First-principles data

When CH3 on Me-amd-precovered Ir(111) (2.5 Me-amd/nm²) (1.61 nm² cell, Me-amd: N,N'-dimethylacetamidinate) is calculated with r2SCAN+rVV10//rev-vdW-DF2 (remark: the same calculation in rev-vdW-DF2 missed its lab check on clean surfaces), the chemisorption or physisorption energy (negative if bound) is -2.11 eV. We ran HSE06-D3//r2SCAN+rVV10 on EtSH adsorbed on α-cristobalite SiO2(101) with 4.9 NH2 per nm² (not dissociated, surface concentration 0.61E14 cm-2) (remark: not checked against measurements; the surface is metastable, as it has a lower form) and found that its E_slab+ads − E_slab − E_ads,free is -0.58 eV. When Si2Cl6 adsorbed on monolayer WS2 (freestanding) (not dissociated, surface concentration 0.72E14 cm-2) is calculated with ωB97M-V//r2SCAN+rVV10 (remark: not checked against measurements), the E_slab+ads − E_slab − E_ads,free is -0.62 eV. We ran ωB97M-V//r2SCAN+rVV10 on HBr adsorbed on monolayer MoSe2 (freestanding) (not dissociated, surface concentration 0.66E14 cm-2) (remark: not checked against measurements) and found that its E_slab+ads − E_slab − E_ads,free is -0.18 eV. We ran rev-vdW-DF2 on cyclo-C(CH2CH3)CH2CH2CH2CH adsorbed on the Al/Ru-terminated RuAl(110) surface (remark: this method missed its lab check) and found that its chemisorption or physisorption energy (negative if bound) is -1.43 eV and its formation energy with CH4(g) and H2(g) as reference states is 4.45 eV. When WCl5/Ge(100)-(2×1)-H (one H bonded to each dimer atom) (not dissociated, surface concentration 0.78E14 cm-2) is calculated with RPBE-D3//r2SCAN+rVV10 (remark: not checked against measurements), the E_slab+ads − E_slab − E_ads,free is -0.94 eV. We ran RPBE//rev-vdW-DF2 on Ni(CH2CHCH2)2* on H-precovered Ni-terminated δ-Ni2Si(100) (cell axes ordered b < a < c, 7.6 H per nm²) (1.05 nm² surface supercell) (remark: the same calculation in rev-vdW-DF2 missed its lab check on clean surfaces) and found that its chemisorption or physisorption energy (negative if bound) is -0.70 eV. When HCHO adsorbed on Ru(0001) precovered with 2.9 tmm per nm² (1.02 nm² cell, tmm: trimethylenemethane) is calculated with rev-vdW-DF2 (remark: this method missed its lab check on clean surfaces), the chemisorption or physisorption energy (negative if bound) is -1.09 eV and the adsorption energy relative to that on the clean surface (positive = destabilized) is 0.31 eV. We ran r2SCAN+rVV10 on SiH3(NMe2) adsorbed on bare zinc-blende ZnS(110) (not dissociated, surface concentration 0.82E14 cm-2) (remark: this method missed its lab check) and found that its E_slab+ads − E_slab − E_ads,free is -1.01 eV. When O2 adsorption on TiN(111) carrying a complete F overlayer in the positions of the next N plane (not dissociated, surface concentration 1.08E14 cm-2) is calculated with r2SCAN+rVV10 (remark: not checked against measurements; an idealized termination; a bond of the surface opens), the E_slab+ads − E_slab − E_ads,free is -2.47 eV. We ran RPBE//rev-vdW-DF2 on SiH3Cl adsorbed on a silicon-terminated Mo3Si(110) slab precovered with 5.9 iodine atoms per nm² (1.35 nm² surface supercell) (remark: the same calculation in rev-vdW-DF2 missed its lab check on clean surfaces) and found that its chemisorption or physisorption energy (negative if bound) is 0.11 eV. When RuCp2 adsorbed on hydroxylated monoclinic ZrO2(-111), with 2.3 terminal OH, 2.3 bridging OH and 2.3 H2O per nm² (coverage 0.75 per nm², intact) is calculated with r2SCAN+rVV10 (remark: not checked against measurements), the E_slab+ads − E_slab − E_ads,free is -0.81 eV. We ran RPBE//rev-vdW-DF2 on atomic Cl adsorbed on Si-terminated NbSi2(10-12) precovered with 9.1 Cl per nm² (1.53 nm² cell) (remark: the same calculation in rev-vdW-DF2 missed its lab check on clean surfaces; the surface itself rearranges; the layer rearranges into a higher form than its reference, and a lower one may exist; the layer has a lower arrangement that the search missed; the search may have missed a lower arrangement of the layer; may include a further rebuilding of the surface) and found that its chemisorption or physisorption energy (negative if bound) is -3.01 eV and its adsorption energy relative to that on the clean surface (positive = destabilized) is 0.21 eV. When O3 adsorbed on unpassivated 4H-SiC(11-20) (not dissociated, surface concentration 0.93E14 cm-2) is calculated with rev-vdW-DF2//r2SCAN+rVV10 (remark: the same calculation in r2SCAN+rVV10 missed its lab check; at best metastable, as a reacted form is lower in r2SCAN+rVV10), the E_slab+ads − E_slab − E_ads,free is -4.21 eV. We ran HSE06-D3//r2SCAN+rVV10 on pyridine adsorbed on the pristine InAs(110) facet (not dissociated, surface concentration 0.64E14 cm-2) (remark: the same calculation in r2SCAN+rVV10 missed its lab check) and found that its E_slab+ads − E_slab − E_ads,free is -1.32 eV. We ran r2SCAN+rVV10 on Zr(NMe2)4 adsorbed on fluorinated anatase TiO2(101), with 5.2 terminal F and 5.2 bridging F per nm² (not dissociated, surface concentration 0.86E14 cm-2) (remark: not checked against measurements; the gap nearly closes, so it's sensitive to the cell and method; at best metastable, as a reacted form is lower in r2SCAN+rVV10) and found that its E_slab+ads − E_slab − E_ads,free is -2.05 eV. We ran rev-vdW-DF2//r2SCAN+rVV10 on iPrOH adsorbed on GaN(0001), with NH2 on three in four of the top Ga atoms and NH3 on the rest (not dissociated, surface concentration 0.95E14 cm-2) (remark: not checked against measurements; the slab has an unscreened polarization field) and found that its E_slab+ads − E_slab − E_ads,free is -0.44 eV. When clean GaAs(110) with adsorbed C2H6 (not dissociated, surface concentration 0.74E14 cm-2) is calculated with r2SCAN+rVV10 (remark: this method missed its lab check), the E_slab+ads − E_slab − E_ads,free is -0.28 eV. When the cyclic fragment cyclo[CH2CH2CH2CH2CH2] adsorbed at the Sc/Si-terminated (010) facet of ScSi, with c < a < b is calculated with RPBE//rev-vdW-DF2 (remark: the same calculation in rev-vdW-DF2 missed its lab check), the chemisorption or physisorption energy (negative if bound) is 0.15 eV and the formation energy with CH4(g) and H2(g) as reference states is 4.25 eV. We ran rev-vdW-DF2//r2SCAN+rVV10 on SiH2(NEt2)2 adsorbed on a free monolayer of WSe2 (not dissociated, surface concentration 0.66E14 cm-2) (remark: not checked against measurements) and found that its E_slab+ads − E_slab − E_ads,free is -0.61 eV. We ran r2SCAN+rVV10//rev-vdW-DF2 on SiH3Cl adsorbed on a silicon-terminated NiSi2(111) slab precovered with 9.5 chlorine atoms per nm² (1.15 nm² surface supercell) (remark: the same calculation in rev-vdW-DF2 missed its lab check on clean surfaces; the surface itself rearranges) and found that its chemisorption or physisorption energy (negative if bound) is -0.25 eV and its adsorption energy relative to that on the clean surface (positive = destabilized) is 0.05 eV. When N2H4 adsorbed on Mo(321) precovered with 2.7 CH2CHCH2 per nm² (1.11 nm² cell) is calculated with optB88-vdW//rev-vdW-DF2 (remark: the same calculation in rev-vdW-DF2 missed its lab check on clean surfaces; the layer rearranges into a higher form than its reference, and a lower one may exist), the chemisorption or physisorption energy (negative if bound) is -1.31 eV and the adsorption energy relative to that on the clean surface (positive = destabilized) is 0.54 eV. We ran rev-vdW-DF2 on TiI4 adsorbed on Al-terminated γ-TiAl(110) precovered with 17.5 Al per nm² (1.37 nm² surface supercell) (remark: this method missed its lab check on clean surfaces; an adsorbed state may be short-lived; it may split as it lands) and found that its chemisorption or physisorption energy (negative if bound) is -2.07 eV. We ran r2SCAN+rVV10 on EtSH adsorbed on bare tetragonal SrTiO3(001), TiO2-ended (not dissociated, surface concentration 0.83E14 cm-2) (remark: not checked against measurements; the real surface's reconstruction is left out) and found that its E_slab+ads − E_slab − E_ads,free is -1.05 eV.